At the DFT-LDA level, Sc6RuTe2 [P-62m] shows an enthalpy of formation of -0.79 eV atom⁻¹.
According to r2SCAN+rVV10, In₃CuP₂Te₂ [P4̄m2] has a theoretical density of 5.46 g cm⁻³ and a cohesive energy of the solid of 3.35 eV atom⁻¹.
At the r2SCAN meta-GGA level, Zr2GaSi2Sb [Cmcm] shows a net spin moment of 0.00 μ_B/atom.
At the PET-MAD, on structures that it relaxed and DFT didn't level, the (31-1) surface of monoclinic CoGe [C2/m] (remark: on (31−1), next to Co) shows an energy barrier for H₂(ads) dissociation from a machine learning force field (MLFF), with structures optimised by the same model of 0.13 eV, a H₂ dissociation TS energy from a machine-learning potential on structures it optimized of -0.43 eV and a MLIP energy of adjacent coadsorbed H₂ fragments (MLIP-relaxed structures) of -0.43 eV.